Simulation summary

Within r²SCAN, Ti$_6$C$_2$N (space group P4$_2$/mnm, tetragonal) is found to have a density ρ of 4.68 g/cm3, a signed distance to the hull of all other phases (positive above) of 4 meV/atom, a cohesive energy of the solid of 6.33 eV atom⁻¹ and a density of states at the Fermi energy of 0.57 per eV per atom.
ScCr(BO$_3$)$_2$ (space group R$\bar{3}$, rhombohedral) was studied in r²SCAN (remark: the magnetic order is undecided), where its net magnetization equals 0.30 μB per atom.